Crystal  Symmetry  Case  Functional  Remark  Result
t-ZrO2  -  Ga dopant on a Zr site (Ga_Zr)  HSE06 hybrid DFT  the host's gap may be too narrow; not checked against measurements  transition level above valence band (+1/-1) 1.49 eV; transition level below conduction band (+1/-1) 4.25 eV; transition level above valence band (-1/-3) 5.39 eV; transition level below conduction band (-1/-3) 0.35 eV
wurtzite GaN  -  Pd dopant on a Ga site (Pd_Ga), energetically preferred configuration in each charge state  DD-r²SCAN  not checked against measurements  transition level above valence band (0/-1) 2.31 eV; pressure coefficient of the transition level's height above the valence band (0/-1) 8 meV/GPa; pressure coefficient of the transition level's depth below the conduction band (0/-1) 29 meV/GPa
zinc blende BN  -  Mn dopant on a B site (Mn_B), energetically preferred configuration in each charge state  r2SCAN meta-GGA  the spin is unsure; not checked against measurements  transition level above valence band (0/-1) 2.57 eV; pressure coefficient of the transition level's height above the valence band (0/-1) 9 meV/GPa; pressure coefficient of the transition level's depth below the conduction band (0/-1) -5 meV/GPa
3C-SiC  -  Nb dopant on a C site (Nb_C)  DD-RSH-CAM  a less sure level; less sure for a partly filled d or f shell  transition level above valence band (+1/0) 2.39 eV; transition level below conduction band (+1/0) 0.05 eV
hafnon (HfSiO4)  -  O vacancy defect (Vac_O), spin state with total moment 0 μB for defect charge 0 and 1 μB for defect charge -1  r2SCAN meta-GGA  one charge is never the lowest (negative U); this method missed its lab check  transition level above valence band (0/-1) 5.51 eV; transition level below conduction band (0/-1) 0.49 eV
1T-HfS2  P-3m1, #164  W dopant on a Hf site (W_Hf)  HSE06 hybrid DFT  spin-orbit coupling matters here, and is left out; less sure for a partly filled d or f shell  transition level above valence band (+2/+1) 0.37 eV; transition level below conduction band (+2/+1) 1.47 eV; transition level above valence band (+1/0) 0.71 eV; transition level below conduction band (+1/0) 1.13 eV; transition level above valence band (0/-1) 1.11 eV; transition level below conduction band (0/-1) 0.72 eV
wurtzite AlN  -  W dopant on an Al site (W_Al)  r²SCAN with HSE06 band edges  spin-orbit coupling matters here, and is left out; less sure for a partly filled d or f shell; an unsure finite-size correction; the host's gap may be too narrow  transition level above valence band (+3/+2) 1.75 eV; transition level below conduction band (+3/+2) 3.85 eV
Si-I  -  Ga–C defect pair (Ga_Si–C_i), spin magnetic moments of 0 and 1 μB in charge states +1 and 0, respectively, metastable in charge state +1  DD-r²SCAN  one charge would lose its carrier to a band  transition level above valence band (+1/0) -0.11 eV; transition level below conduction band (+1/0) 1.26 eV
2H-MoSe2  P6_3/mmc, #194  Si at an interstitial site (Si_i)  HSE06 hybrid DFT  a lower state may be missing; a charge may not be stable; this method missed its lab check  transition level above valence band (0/-2) 1.25 eV; transition level below conduction band (0/-2) 0.17 eV
alpha-Al2O3  -  Pd dopant on an Al site (Pd_Al), energetically preferred configuration in each charge state  HSE06 hybrid DFT  not checked against measurements  transition level above valence band (+1/0) 2.94 eV; pressure coefficient of the transition level's height above the valence band (+1/0) 13 meV/GPa; pressure coefficient of the transition level's depth below the conduction band (+1/0) 38 meV/GPa
monoclinic Ga2O3  -  As dopant on an O site (As_O), O site surrounded by 3 Ga atoms averaging 1.91 Å away, m_tot(q = +2) = 1 μB, m_tot(q = +1) = 0 μB, q = +1 not in its ground-state configuration  HSE06 hybrid DFT  one charge is never the lowest (negative U)  transition level above valence band (+2/+1) 2.20 eV; transition level below conduction band (+2/+1) 2.01 eV
cubic Y2O3  Ia-3  Mn on Y's site, in its lowest form at each charge  r2SCAN meta-GGA  not checked against measurements  transition level above valence band (+1/0) 1.80 eV; pressure coefficient of the transition level's height above the valence band (+1/0) 43 meV/GPa; pressure coefficient of the transition level's depth below the conduction band (+1/0) -16 meV/GPa
sinoite (Si2N2O)  -  Si vacancy defect (Vac_Si), spin magnetic moments of 0 and 1 μB in charge states 0 and -1, respectively, metastable in charge state 0  HISS  one charge is never the lowest (negative U); this method missed its lab check  transition level above valence band (0/-1) 1.39 eV; transition level below conduction band (0/-1) 6.04 eV
monoclinic HfO2  -  native O interstitial (O_i), spin state with total moment 1 μB for defect charge -1 and 0 μB for defect charge -2  DD-r²SCAN  one charge is never the lowest (negative U)  transition level above valence band (-1/-2) 2.58 eV; transition level below conduction band (-1/-2) 4.00 eV
rutile (TiO2)  -  Se dopant on an O site (Se_O)  r²SCAN with HSE06 band edges  an unsure finite-size correction; the host's gap is unsure  transition level above valence band (+6/+4) 2.03 eV; transition level below conduction band (+6/+4) 1.34 eV
adatom of F on the Se face of free-standing Janus 2H-MoSSe monolayer  -  -  r²SCAN+rVV10  such values missed their lab check  transition level above valence band (+1/0) 0.07 eV; transition level below conduction band (+1/0) 1.60 eV; transition level relative to the vacuum level (+1/0) -5.81 eV; transition level above valence band (0/-1) 0.64 eV; transition level below conduction band (0/-1) 1.03 eV; transition level relative to the vacuum level (0/-1) -5.24 eV
free-standing puckered GeS ML with Sb at one Ge site  -  -  dielectric-dependent range-separated hybrid r²SCAN  such values missed their lab check  transition level above valence band (+1/0) 1.83 eV; transition level below conduction band (+1/0) 1.63 eV; transition level relative to the vacuum level (+1/0) -4.31 eV; transition level above valence band (0/-1) 2.22 eV; transition level below conduction band (0/-1) 1.24 eV; transition level relative to the vacuum level (0/-1) -3.92 eV
AlIn3As4  P-43m, #215  P dopant on an Al site (P_Al), alloy with ordered site occupancies  G₀W₀@r²SCAN + r²SCAN+rVV10 relaxation energies  spin-orbit coupling matters here, and is left out; not converged with the cell's size; not checked against measurements  transition level above valence band (+2/+1) 0.72 eV
N_O in amorphous In-Ga oxide (In:Ga = 1:2)  -  site: O, original first shell: 3 Ga at 1.90/1.90/1.97 Å + 1 In at 2.54 Å  HSE06 hybrid DFT  a learned potential made the glass; not checked against measurements, and a related check on crystals missed; one site in one model  transition level above valence band (+1/-1) 1.56 eV
Pt vacancy in freestanding monolayer 1T-PtS2  -  -  dielectric-dependent range-separated hybrid r²SCAN  such values missed their lab check  transition level above valence band (0/-1) 2.42 eV; transition level below conduction band (0/-1) 0.74 eV; transition level relative to the vacuum level (0/-1) -4.84 eV
an extra Al atom in amorphous HfSiO4  -  mean over cells' lowest sites  r²SCAN+rVV10 on r²SCAN geometries  not checked against measurements; a learned potential made the glass; a charge between them is left out, as it didn't stay on the guest  transition level above valence band (+3/+1) 3.28 eV
cubic In2O3  -  Re dopant on an In site (Re_In), 24d Wyckoff site with 6 oxygen neighbors, average site–O distance 2.19 Å  r²SCAN with HSE06 band edges  a lower state may be missing; spin-orbit coupling matters here, and is left out; less sure for a partly filled d or f shell; an unsure finite-size correction; the host's gap may be too narrow  transition level above valence band (+4/+3) 0.76 eV; transition level below conduction band (+4/+3) 1.84 eV
additional ruthenium atom in the amorphous HfAl2O5 matrix  -  lowest-energy site per supercell, averaged over supercells  PBEsol on r²SCAN geometries  not checked against measurements; a learned potential made the glass  transition level above valence band (+2/0) 2.52 eV; transition level above valence band (0/-1) 3.27 eV
ZrHfO4  Cmmm, #65  Cr dopant on a Hf site (Cr_Hf)  r²SCAN with HSE06 band edges  less sure for a partly filled d or f shell; a charge may not be stable; the carriers may be the host's own; the host's gap may be too narrow; this method missed its lab check  transition level above valence band (-2/-3) 5.11 eV; transition level below conduction band (-2/-3) 0.19 eV